DFT results

Formula	Case	Theory	Remark	Isotropic ¹H hyperfine coupling [MHz]	Principal ¹H hyperfine value (smallest in size) [MHz]	Principal ¹H hyperfine value (middle in size) [MHz]	Principal ¹H hyperfine value (largest in size) [MHz]
amorphous In-Ga oxide (In:Ga = 1:2)	H atom (neighbours Ga at 1.54 Å (which has 3 O), Ga at 2.08 Å (4 O); nearest O at 2.28 and 2.47 Å) at an O vacancy with one H 3.7 Å away (charge 0; as H on metal; the missing O was bonded to 3 Ga; the metals nearest to the vacant site are Ga at 1.7 Å, In at 2.2 Å, In at 2.3 Å, In at 3.0 Å and Ga at 3.4 Å)	DFT-r2SCAN	not checked against measurements; a learned potential made the glass; this form is never the stable one in HSE06	11.6	10.1	10.8	14.0
amorphous Ga-Zn oxide (Ga:Zn = 1:1)	H atom (neighbours Ga at 1.60 Å (which has 3 O), Ga at 2.02 Å (3 O); nearest O at 2.60 and 2.70 Å) at an O vacancy holding one H (charge 0; as H on metal; the missing O was bonded to 2 Ga and 2 Zn; nearest metals Ga at 1.7 Å, Ga at 1.9 Å, Zn at 2.2 Å, Zn at 2.4 Å and Zn at 3.5 Å)	HSE06 on r2SCAN geometries	not checked against measurements; a learned potential made the glass; this form is never the stable one in HSE06	66.5	59.5	61.6	78.4
a-InGaO (In:Ga = 2:1)	H atom (neighbours Ga at 1.61 Å (which has 3 O), In at 2.07 Å (4 O); nearest O at 2.46 and 2.53 Å) at an O vacancy holding one H (charge 0; as H on metal; the missing O was bonded to 2 In and 2 Ga; nearest metals In at 1.8 Å, Ga at 2.1 Å, In at 2.5 Å, Ga at 2.9 Å and In at 3.0 Å)	LAK on r2SCAN geometries	not checked against measurements; a learned potential made the glass; it may ionize in a larger cell; this form is never the stable one in HSE06	96	89.0	92.0	107
InGaZnO4 (amorphous, low density, 5.24 g/cm³)	H atom (neighbours Zn at 1.64 Å (which has 2 O), Zn at 1.71 Å (3 O); nearest O at 2.79 and 3.03 Å) at an O vacancy holding one H (charge 0; as H on metal; the missing O was bonded to 2 Ga and 1 Zn; nearest metals Zn at 1.6 Å, Ga at 1.9 Å, Ga at 2.7 Å, Zn at 2.8 Å and Zn at 3.6 Å)	LAK on r2SCAN geometries	not checked against measurements; a learned potential made the glass; this form is never the stable one in HSE06	80.6	77.0	78.4	86.5
a-InZnO (In:Zn = 5:1)	H atom (neighbours In at 1.82 Å (which has 6 O), In at 2.24 Å (4 O), In at 2.26 Å (5 O); nearest O at 2.27 and 2.41 Å) at an O vacancy with one H 2.3 Å away (charge 0; as H on metal; the missing O was bonded to 3 In; the metals nearest to the vacant site are In at 1.9 Å, In at 2.1 Å, In at 2.2 Å, In at 2.9 Å and In at 3.3 Å)	LAK on r2SCAN geometries	not checked against measurements; a learned potential made the glass; it may ionize in a larger cell; this form is never the stable one in HSE06	80.5	77.8	78.9	84.6
non-crystalline In–Ga–Zn oxide with [In]:[Ga]:[Zn] = 2:1:2	H atom (neighbours Zn at 1.69 Å (which has 2 O), In at 1.84 Å (4 O); nearest O at 2.78 and 2.79 Å) at an O vacancy holding one H (charge 0; as H on metal; the missing O was bonded to 2 In and 1 Zn; nearest metals Zn at 1.8 Å, In at 2.2 Å, In at 2.3 Å, Zn at 2.9 Å and Ga at 3.5 Å)	LAK on r2SCAN geometries	not checked against measurements; a learned potential made the glass; it may ionize in a larger cell; this form is never the stable one in HSE06	24.7	17.6	17.9	38.5